{"compound": "Sr4InO5", "space_group": "I4, No. 79", "method": "DFT-r2SCAN", "states at the Fermi level [per eV per atom]": 0.14}